compound	method	energy relative to the starting structure [eV]
Si: the Si(001) surface with 4 N and 2 H added, structure 8160f4	PBEsol	-0.56